First-principles data

According to r²SCAN ΔSCF on r²SCAN+rVV10 geometries, a C atom (bonded to H, 2 C and Mg; one of 4 alike) of intact adsorbed MgCp2 on clean (10-10)-oriented AlN surface (coverage = 1.08/nm2) (remark: its lab check passed, but had no case like this; partly dissociated, with a bond stretched by over 18%) has a BE(C 1s) relative to E_vac of the surface prior to adsorption (single-line experimental calibration) of 289.86 eV.

According to PBE0-D3(BJ), gaseous Al(N(CH3)2)2(MeCp) has a molecular dipole of 1.18 D, a HOMO energy (E_HOMO) of -5.58 eV, a calculated E_LUMO − E_HOMO of 5.29 eV, a ZPE of 725.8 kJ mol⁻¹ and a standard molar entropy at 298 K of 529 J/(mol K).

According to r²SCAN-D4//ωB97X-D3(BJ), the gas-phase reaction Al(CH3CH(CH3)O)(CH3)2 + B(OH)(OSiH3)2 → Al(OB(OSiH3)2)(CH3CH(CH3)O)(CH3) + CH4 (second reactant: a molecular model of boron's hydroxyl; surface modeled: silica) (remark: not checked against measurements; the new group bends back onto the metal, which a surface may not allow) has a H(products) − H(reactants) at 298 K of -174.9 kJ mol⁻¹.

According to r²SCAN+rVV10, a single Ru adatom on Pt(100) (remark: this method missed its lab check on metal adatoms) has an adatom binding energy relative to the free atom (negative = bound) of -5.858 eV.

At the RPBE//r²SCAN+rVV10 level, the reaction Al* + 3 F* + 2 SiBr4(g) → Al vacancy + AlFBr2(g) + 2 SiFBr3(g) at a top Al atom (originally bonded to 5 F) on 5-coordinate surface site on α-AlF3(01-12) (cell area 1.92 nm²) (remark: r2SCAN+rVV10 missed its lab check on which materials etch) shows an overall energy of reaction per atom etched of 2.71 eV.

According to RPBE//rev-vdW-DF2, release of N,N'-dimethylacetamidinate from adsorbed Al(Me-amd)(CH3)2 as Me-amd*, leaving Al(CH3)2*, on Al/Co-terminated CoAl(110) (Me-amd: N,N'-dimethylacetamidinate) (remark: the barrier may be far too high, as the path may not begin at the reactant's lowest pose) has a transition-state energy relative to the gas-phase reactant of 0.57 eV.

According to rev-vdW-DF2, a cluster of 4 rhodium atoms on the (0001) face of α-Al2O3 fluorinated with 15.3 bridging fluorine atoms per square nanometer (lowest-energy isomer identified, without surface reaction) (remark: the same calculation in r2SCAN+rVV10 missed its lab check) has an average adatom–adatom binding energy per atom of the cluster, isolated-adatom reference (positive = attractive) of 2.70 eV, an energy required to detach a single atom from the cluster onto the bare surface as an isolated adatom of 3.90 eV, an energy per atom relative to the bulk metal of 3.28 eV, an Eb/n relative to isolated gas-phase atoms (positive = bound) of 2.83 eV and a ΔE of fission into supported clusters of size 2 and 2 of 3.99 eV.

At the a mean-field microkinetic model on r²SCAN+rVV10//rev-vdW-DF2 (worse than guessing on published processes) level, thermal ALD of Cu on Cu(111) from Cu(dmap)2, then Zn(C2H5)2 (doses: 10 Pa for 2 s then 100 Pa for 10 s, with 5 s purges, dmap: 1-dimethylamino-2-propoxide) (remark: this model missed its lab check; the precursor already loosens a ligand as it lands; the model has no sink for the precursor's carbon, so any that stays limits growth; unlimited, CVD-like growth from an endless supply of gas, off the film's composition, with solid Cu5Zn8 favoured; the co-reactant alone keeps depositing its own metal; the outcome rests on a by-product's vapour pressure, which is very unsure) shows a net Cu loading per cycle at T = 200 °C of 5500 atoms/nm².

At the r²SCAN ΔSCF level, the P_C–V_C complex in 4H-carborundum (4H polytype, charge +1, on the C site with 4 Si at 1.89 Å and the C site with 4 Si at 1.88 to 1.90 Å, atom: Si with 2 C at 1.87 Å, 1 P at 2.25 Å and 1 Si at 2.49 Å, 1.7 Å from the defect) (remark: such values missed their lab check; the frozen core may make Si's shifts 10 to 20% too large) shows a silicon 2p core-electron binding energy minus its value at the same site in the defect-free lattice of 0.05 eV, a Si 2p binding energy minus its site-averaged value in the defect-free lattice of 0.07 eV, an initial-state Si 2p binding-energy shift with respect to the corresponding site in the pristine crystal of 0.47 eV and a final-state relaxation contribution to the Si 2p BE shift from the perfect-lattice value at the same site of -0.42 eV.

According to ωB97M-V/SMD//B3LYP-D4, the aqueous cleavage of the Sn-O bond of Sn(OH)3-OGa(OH)2(H2O) (a cluster model of an oxide of In, Ga, Zn or Sn, such as IGZO or ITO) by OH⁻ (3 further explicit waters, etchant at 1 mol/L, hydrolysis) (remark: this method missed its lab check; includes the metal's uptake of water; the metal may hold too few waters; forms with a further bridge, which can be much lower, were left out) has an electronic energy of the reactant complex relative to the isolated reactants of -204.3 kJ mol⁻¹, a TS electronic energy relative to free reactants (Sn-O bond breaking) of -163.0 kJ mol⁻¹ and an E_elec(PC) rel. to isolated reactants of -190.4 kJ mol⁻¹.

At the LAK on r²SCAN geometries level, an O atom (bonded to 1 In and 3 Zn; 2.76 Å from the defect) at interstitial H (charge -1; as H on metal; nearest metals Zn at 1.6 Å, Zn at 1.8 Å, In at 2.2 Å, Zn at 2.6 Å and Zn at 3.4 Å) in a-In-Zn-O (cation ratio In:Zn = 1:3) (remark: such values missed their lab check; a learned potential made the glass; usually not the lowest form at this charge; includes a lasting rearrangement of the glass) shows a ¹⁷O quadrupole coupling constant (C_Q) of 1.32 MHz.

At the r²SCAN ΔSCF level, a S_O center in c-diindium trioxide (charge +2, atom: O with 1 S at 1.68 Å and 2 In at 2.27 to 2.29 Å, 1.7 Å from the defect) (remark: such values missed their lab check) shows a ΔEB(O 1s) relative to the perfect crystal of 2.63 eV, an initial-state term of ΔEB(O 1s) (defective minus perfect crystal) of 2.49 eV and a ΔEB(O 1s) due to final-state effects (vs. the pristine host) of 0.14 eV.